Simulation summary

At the PET-OMAD-S (machine-learned potential) level, AlGa3As3N (space group #6) shows an energy of mixing from Ga3AlN4 and Ga3AlAs4 in the Pm structure of 173.3 meV/atom.